Computed values

amorphous Al$_{2}$O$_{3}$ with a surface OH density of 7.2 nm⁻², surface Al atom (bonded to 5 O, and to O of the adsorbate; 2.0 Å below the adsorbate-free surface's top heavy atom) beside intact adsorbed MeOH, at a coverage of 0.90/nm²; PBEsol ΔSCF on r2SCAN+rVV10 geometries (remark: one small patch, and a learned potential made the glass; the surface is metastable, as it has a lower form); E$_{B}$(Al 2p3/2) − E$_{B}$(substrate Al 2p3/2) 0.72 eV